Computed values

Calculations on γ-MnO(OH) with PBE yield a formation energy per atom of -1.41 eV atom⁻¹. Measurements on it find a formation enthalpy of -577 kJ/mol (monoclinic, 298 K). Calculations on GdRhIn [P-62m] with r2SCAN yield a bulk modulus B of 104 GPa. With r2SCAN, we obtain for Na2GeO2Te [Cmc2_1] a total magnetic moment per atom of 0.00 μB per atom. With r2SCAN+rVV10, we obtain for TiV2O7 [P21/m] a calculated min. direct gap of 2.46 eV. With PBE, we obtain for ZnCr2O4 [Fd-3m] a ρ_calc of 5.27 g/cc, a decomposition energy (negative if stable) of -50 meV per atom and a cohesive energy per atom of 4.99 eV atom⁻¹. When it is measured, the density is 5.367 g/cm³. With r2SCAN, we obtain for Cs3SrAlSn3 [Cmc2_1] a total magnetic moment per atom of 0.00 μB per atom. Calculations on CsAlTeS [C2] with HSEsol yield a calculated electronic band gap of 3.49 eV. With PBE, we obtain for TaVTe [P4/nmm] a formation energy per atom of -0.12 eV atom⁻¹. With r2SCAN, we obtain for LuIr2P2 [I4/mmm] a ρ_calc of 13.57 g/cc, a cohesive energy per atom of 5.95 eV atom⁻¹ and a DOS at EF of 0.325 per eV per atom. With r2SCAN, we obtain for CaGeF6 [Imma] a calculated electronic band gap of 5.49 eV. Calculations on Rb2CeCl6 [Fm-3m] with PBE yield a ρ_calc of 2.84 g/cc, a decomposition energy (negative if stable) of -83 meV per atom and a cohesive energy per atom of 3.67 eV atom⁻¹. With r2SCAN, we obtain for AuMo3SeI5 [P-1] a total magnetic moment per atom of 0.00 μB per atom. With PBE, we obtain for orthorhombic YNiO3 a formation energy per atom of -2.19 eV atom⁻¹. With r2SCAN, we obtain for SrCu2(BO3)2 [I-42m] a maximum local magnetic moment of 0.65 μB, a net magnetization of 0.00 T and an energy change from FM to the most stable non-FM ordering of -16 meV per magnetic atom. Calculations on K4Cu4AlF15 [Pm] with r2SCAN yield a ρ_calc of 3.77 g/cc and a cohesive energy per atom of 4.11 eV atom⁻¹. With r2SCAN, we obtain for CaNi2PtO6 [C2] a formation energy per atom of -1.42 eV atom⁻¹.